Calculated properties

orthorhombic ZrPt5Au2 (space group Fmmm) | r²SCAN | average Bader volume of Zr: 11.6 Å3 | average Bader volume of Pt: 17.2 Å3 | average Bader volume of Au: 16.6 Å3
rhombohedral La8AsP3Se4 (space group R-3m) | r2SCAN+rVV10 | average Bader volume of La: 22.9 Å3 | average Bader volume of As: 34.0 Å3 | average Bader volume of P: 32.4 Å3 | average Bader volume of Se: 33.7 Å3